First-principles data

| formula | space group | case | theory | remark | result |
|---|---|---|---|---|---|
| clean (10-10) surface of GaN | - | surface N atom (bonded to 3 Ga, and to Ti of the adsorbate; 0.1 Å above the adsorbate-free surface's top heavy atom) beside intact adsorbed Ti(NMe2)4, adsorbate coverage of 1.01 per nm² | HSE06 ΔSCF on r2SCAN+rVV10 geometries | its lab check passed, but had no case like this; partly dissociated, with a bond stretched by over 18% | EB(N 1s) (adsorbate-free surface E_vac = 0, calibrated to one experimental line) 401.64 eV; nitrogen 1s core-electron binding energy shift (ΔCEBE) from the same level in the substrate -0.15 eV |
| monoclinic HfO2 | P21/c | (Nb_Hf–Si_Hf) defect complex, net spin moment: 1 μB for charge +2, 0 μB for charge +1 | DD-r2SCAN | the same atoms are lower as another defect; from an extrapolated curve; such values missed their lab check | E_rel (q = +2, from the q = +1 geometry) 1.25 eV; HR factor, q = +2, starting at the q = +1 geometry 37 |
| single P adatom on a MoSe2 monolayer | - | - | DFT-PBEsol | not checked against measurements | adatom adsorption energy, E_ads = E(slab+atom) − E(slab) − E(atom) -0.788 eV |
| H2O* + Cl* → HCl* + OH* step on the (100) surface of Rh | - | - | optB88-vdW//rev-vdW-DF2 | the same calculation in rev-vdW-DF2 missed its lab check; only an estimate, as no saddle converged; a reactant or product has no intact minimum | activation energy relative to the separately adsorbed reactants 1.68 eV |
| cubic BN | - | C_B center, net spin moment: 0 μB for charge +1, 1 μB for charge 0 | DD-r2SCAN + one-dimensional multiphonon theory with HSE06 coupling | one charge is never the lowest (negative U); from an extrapolated curve; other routes probably dominate; such values missed their lab check badly, and real capture can be far faster | electron capture cross section by direct multiphonon emission at room temperature for the defect in charge state +1 3.6e-15 cm² |
| hydrogenated amorphous silicon, with 10% H (modelled as H12Si108) | - | reaction Si-H + HBr → Si-Br + H2 of one molecule with one Si-H bond, at one 1.49 Å bond picked for a low transition state, with the attacked Si bonded to H at 1.49, Si at 2.37, Si at 2.42 and Si at 2.48 Å, and the leaving H to 1 Si | PBE0-D3(BJ) on r2SCAN+rVV10 geometries | a learned potential made the glass; the highest of 3 saddles; a higher saddle may lie on the way; the gap nearly closes, so one determinant may be unreliable | calculated E_LUMO − E_HOMO at Γ for the TS cell 1.23 eV |
| amorphous In-Ga-Zn oxide (In:Ga:Zn = 2:3:1) | - | In atom (with a share of the trapped electrons; neighbours O at 2.14, 2.15, 2.18 and 2.19 Å; nearest metal Ga at 2.68 Å; 1.75 Å from the defect) at an O vacancy (charge 0; the missing O was bonded to 1 In and 2 Ga; nearest metals Ga at 1.6 Å, In at 1.7 Å, Ga at 2.2 Å, Zn at 2.9 Å and In at 3.1 Å) | LAK on r2SCAN geometries | such values missed their lab check, which had only other elements; a learned potential made the glass | C_Q (e²qQ/h) of ¹¹⁵In 219 MHz; quadrupolar asymmetry parameter ηQ 0.83 |
| the reaction Ni(CH2CHCH2)2* → Ni(CH2CHCH2)(CH2CHCH)* + H* on Si-terminated NiSi2(111) precovered with 15.6 Ni per nm² | - | 1.15 nm² cell | harmonic transition-state theory on RPBE//rev-vdW-DF2 | an adsorbed state may be short-lived; the barrier may be too low, as DFT didn't follow the whole path; may be too fast, as any rise to the separated fragments isn't counted | log10 of the rate constant of the forward reaction in s⁻¹ at 200 °C 7.6; log10 of the rate constant of the forward reaction in s⁻¹ at 300 °C 8.5; log10 of the rate constant of the forward reaction in s⁻¹ at 400 °C 9.1 |
| SiH2CH3 on C6H6-covered C54 TiSi2(111) (Si-terminated, initially 1.7 C6H6/nm²) | - | periodic surface cell of 1.82 square nanometres | rev-vdW-DF2 | this method missed its lab check on clean surfaces | formation energy (gas-phase references: CH4, SiH4, H2) -0.32 eV |
| amorphous oxide of Ga and Zn in the atomic ratio 5:1 | - | O atom (bonded to 3 Ga at 1.85 to 1.91 Å) (the lower in coupling of 2 such), melt-quench model no. 5, without defects | LAK on r2SCAN geometries | such values missed their lab check; a learned potential made the glass | ¹⁷O quadrupole coupling constant (C_Q) 5.31 MHz |
| 4H-SiC with SiO2 films on its polar faces | - | Si atom (bonded to 2 O at 1.59 to 1.92 Å and 2 C at 1.86 to 1.87 Å; 1.9 Å from the defect's centre; 0.6 Å into the 4H-SiC from the interface at the Si face (0001) of 4H-SiC) at a C vacancy (charge +2; 1.3 Å into the 4H-SiC from the interface at the Si face (0001) of 4H-SiC) in a stack | HSE06 ΔSCF | atoms' shifts narrowly missed their lab check; one small model of the interface; atoms move off their sites; the frozen core made Si's shifts 12% too large in test molecules | Si 2p BE shift vs. the same atom without the defect 2.08 eV |
| bare AlN(10-10) | - | ordered monolayer of the carboxylic acid C12H25NO2 (R-COOH → RCOO* + H*, R = 11-aminoundecyl, H* on a surface anion), 2.59 molecules per nm², 2 per cell | rev-vdW-DF2 | this kind of calculation missed its lab check; such tilts were far too large | mean polar angle of the tail axes w.r.t. the surface normal 62.5 degrees |
| 2H-MoTe2:Ta (P63/mmc, [Ta] = 5.4×10²⁰ cm⁻³, 4.17% of Mo sites) | - | layered bulk, ordered array of neutral dopants, undoped r2SCAN+rVV10 cell | r2SCAN on r2SCAN+rVV10 geometries | the same calculation in HSE06 missed its lab check | spin-orbit correction to the optical mass of the rigid-band host at equal hole concentration -1 % |
| bare amorphous Al2O3 | - | etch step CF4(g) → CF3 (on 1 Al and 1 O) + F (on 1 Al) (CF4 breaking its C-F bond), 1.11 nm² cell | r2SCAN+rVV10 | one patch of a glass that a learned potential made | E_HOMO − E_vac of the slab before reaction -7.20 eV; vacuum-referenced lowest unoccupied eigenvalue of the slab prior to the step -2.90 eV; Δμz per cell (TS − initial surface, z pointing out of the surface) 0.48 e Å |
| β-Si3N4(0001) with 6.0 NH2 and 6.0 NH per nm² | - | Si atom (in C4H12N2Si; bonded to H and 2 N, and to N of the surface) of the adsorbed product of the step N-SiH(NMe2)2* + H → N-SiH(NMe2)(NMeCH2)* + H2 (earlier: SiH(NMe2)3 binds at N-H and loses NMe2 as HNMe2), coverage 0.67 per nm² | r2SCAN on r2SCAN+rVV10 geometries | the product may have lower forms | Si Bader charge (ground state) 2.98 e; net Bader charge of the core-ionized silicon atom, core-hole charge included 2.76 e; Bader electrons gained by the adsorbate upon core-hole creation (overestimates the charge transfer) 0.31 |
| Si(CH3)2 adsorbed on Al/Cu-terminated η2-CuAl(001) (axes b < c < a) | - | - | optB88-vdW//rev-vdW-DF2 | the same calculation in rev-vdW-DF2 missed its lab check | formation energy (gas-phase references: CH4, SiH4, H2) -0.02 eV |